Computed values

Calculations on LuUO4 (R-3m) with DFT-r2SCAN yield a formation energy of -3.74 eV per atom.
Calculations on CuMg32V7O40 (P4/m) with r2SCAN+U yield a formation energy of -2.82 eV per atom.
Calculations on Lu2Y5N6F2 (R-3m) with r2SCAN+rVV10 yield a formation energy of -2.45 eV per atom.
With DFT-r2SCAN, we obtain for Al2VO5 (Cmcm) a formation energy of -3.01 eV per atom.
Calculations on Cu5ZnRuV6O23 (P2_1) with r2SCAN+U+rVV10 yield a formation energy of -1.67 eV per atom.
Calculations on Cs2La6Te9 (P6_3/mcm) with r2SCAN+rVV10 yield a formation energy of -1.77 eV per atom.
With DFT-r2SCAN, we obtain for ScReC2 (R3m) a formation energy of -0.39 eV per atom.
With r2SCAN+rVV10, we obtain for Ga2SeS2 (Cmc2_1) a formation energy of -0.69 eV per atom.
Calculations on Cs6HfTeF8 (Fm-3m) with r2SCAN+rVV10 yield a formation energy of -3.07 eV per atom.
Calculations on Be3BN3 (P6_3mc) with DFT-r2SCAN yield a formation energy of -1.10 eV per atom.
With r2SCAN+rVV10, we obtain for Mg3SiTe (P6_3mc) a formation energy of -0.49 eV per atom.
With DFT-r2SCAN, we obtain for YI (P-6m2) a formation energy of -0.94 eV per atom.
Calculations on CoNi3GaGe3 (Pmn21) with DFT-r2SCAN yield a formation energy of -0.22 eV per atom.
With DFT-r2SCAN, we obtain for Ti17Ru25Rh6Ge16 (I-43m) a formation energy of -0.73 eV per atom.
Calculations on SO3 (R-3c) with r2SCAN+rVV10 yield a formation energy of -0.36 eV per atom. Experiment gives SO3 (I, β) a formation enthalpy of -108.63 kcal/mol (298 K).
With r2SCAN+rVV10, we obtain for LiLaMo6Se6S2 (P1) a formation energy of -0.99 eV per atom.
With r2SCAN+rVV10, we obtain for V14Mo14O76Se (R3) a formation energy of -2.16 eV per atom.
Calculations on Zr6AgAu2 (Fmmm) with DFT-PBEsol yield a formation energy of -0.34 eV per atom.
With DFT-r2SCAN, we obtain for CsTi3W6Si18N36 (P-6m2) a formation energy of -1.15 eV per atom.
Calculations on TlInSe2 (R-3m) with r2SCAN+rVV10 yield a formation energy of -0.65 eV per atom.
Calculations on Ti5Nb4Pt6B18 (R-3m) with DFT-r2SCAN yield a formation energy of -0.78 eV per atom.
With r2SCAN+rVV10, we obtain for Hf3GaGe4Te (I-4m2) a formation energy of -0.60 eV per atom.
With DFT-HSE06, we obtain for ordered CuSiAsSe0.25S0.75 (R3m) a formation energy of -0.35 eV per atom.
With DFT-r2SCAN, we obtain for FeCo3Al4 (Im-3m) a formation energy of -0.45 eV per atom.